First-principles data

1. Al2In4N3As3 [P3m1, No. 156]: LAK electronic density of states near the Fermi level (within about 0.4 eV) 0.092 states/eV per atom